Simulation summary

triclinic Y6NiBr10 (P-1), holes by HSE06+SOC → Seebeck coefficient at 900 K (doping 1e+18 per cm³) -170 μV/K, Seebeck coefficient at 900 K (doping 1e+19 per cm³) 423 μV/K, Seebeck coefficient at 900 K (doping 1e+20 per cm³) 317 μV/K, Seebeck coefficient at 900 K (doping 1e+21 per cm³) 127 μV/K
monoclinic CaAs2 (P2_1/m), n-type carriers by r²SCAN+SOC (remark: The undoped crystal's own electrons and holes change the coefficient by 10 μV/K or more up to 10¹⁹ per cm³ at 300 K, up to 10²⁰ at 600 K and up to 10²⁰ at 900 K, and the second set's often at heavier doping and lower temperature too. Those values hang on the overlap, and on giving electrons and holes the same relaxation time. r2SCAN can close a real gap) → Seebeck coefficient at 900 K (doping 1e+18 per cm³) -42 μV/K, Seebeck coefficient at 900 K (doping 1e+19 per cm³) -59 μV/K, Seebeck coefficient at 900 K (doping 1e+20 per cm³) -157 μV/K, Seebeck coefficient at 900 K (doping 1e+21 per cm³) -116 μV/K
TlIn3F10 (Pmma), electrons by HSE06+SOC → Seebeck coefficient at 900 K (doping 1e+18 per cm³) -667 μV/K, Seebeck coefficient at 900 K (doping 1e+19 per cm³) -469 μV/K, Seebeck coefficient at 900 K (doping 1e+20 per cm³) -273 μV/K, Seebeck coefficient at 900 K (doping 1e+21 per cm³) -89 μV/K
Sr2MgSbAs (Cmc21), electrons by HSE06+SOC → Seebeck coefficient at 900 K (doping 1e+18 per cm³) -574 μV/K, Seebeck coefficient at 900 K (doping 1e+19 per cm³) -378 μV/K, Seebeck coefficient at 900 K (doping 1e+20 per cm³) -196 μV/K, Seebeck coefficient at 900 K (doping 1e+21 per cm³) -81 μV/K